{"formula": "fluorine-passivated Si(100)-2×1 surface with a single F on every dimer atom", "case": "surface Si atom (bonded to F and 2 Si, and to O of the adsorbate; 1.4 Å below the adsorbate-free surface's top heavy atom; one of 2 alike) beside reacted N2O (split into N2 (with no bond to the surface) and O (on Si)), coverage 0.85 × 10¹⁴ cm⁻²", "xc": "HSE06 ΔSCF on r2SCAN+rVV10 geometries", "remark": "other products may be lower", "Si 2p3/2 BE (vs. E_vac of the adsorbate-free surface, one-point calibration to experiment) [eV]": 107.65, "ΔBE(Si 2p3/2) vs. the substrate peak [eV]": 1.93}
{"formula": "uncovered (111) face of CoSi₂ with a terminal silicon–cobalt–silicon trilayer", "case": "surface Si atom (bonded to 3 Co and 3 Si, and to Cl of the adsorbate; 0.1 Å below the adsorbate-free surface's top heavy atom) beside reacted SiMeCl3 (split into CH3Cl2Si (on Co and Si) and Cl (on Co and Si)), coverage 0.91 × 10¹⁴ cm⁻²", "xc": "PBEsol ΔSCF on r2SCAN+rVV10 geometries", "remark": "its lab check passed, but had no case like this; other products may be lower", "binding energy E_b of the silicon 2p3/2 level with respect to the Fermi energy after calibration to one experimental line [eV]": 99.73, "ΔBE(Si 2p3/2) vs. the substrate peak [eV]": 0.15}
{"formula": "α-cristobalite SiO2(101) with 4.9 Si-H per nm²", "xc": "HSE06 ΔSCF on r2SCAN+rVV10 geometries", "remark": "its lab check passed, but had no case like this", "Si 2p3/2 binding energy (interior line, about 3 Å deep, referenced to the vacuum level, calibrated to one measured line) [eV]": 108.35, "O 1s binding energy (interior line, about 3 Å deep, referenced to the vacuum level, calibrated to one measured line) [eV]": 537.63}
{"formula": "bare NiSi(010), in the setting Pnma, whose b is the shortest axis", "case": "surface Si atom (bonded to 4 Ni and Si, and to Sn of the adsorbate; level with the adsorbate-free surface's top heavy atom) beside intact adsorbed SnCl4, coverage 0.89 per nm²", "xc": "r2SCAN ΔSCF on r2SCAN+rVV10 geometries", "remark": "its lab check passed, but had no case like this; the thin slab distorts; the surface is metastable, as it has a lower form; partly dissociated, with a bond stretched by over 18%; at best metastable, as a reacted form is lower", "binding energy E_b of the silicon 2p3/2 level with respect to the Fermi energy after calibration to one experimental line [eV]": 99.45, "ΔBE(Si 2p3/2) vs. the substrate peak [eV]": -0.12, "Si 2p3/2 core-level shift excluding final-state screening, relative to the same line of the substrate [eV]": -0.03, "final-state relaxation term in BE(Si 2p3/2) − BE(substrate Si 2p3/2) [eV]": -0.09}